[PBEsol] Ga₂Mn₂Si in P3̄m1, #164, (0001) slab, 14.9-Å-thick slab: magnetic moment per atom = 0.74 Bohr magnetons per atom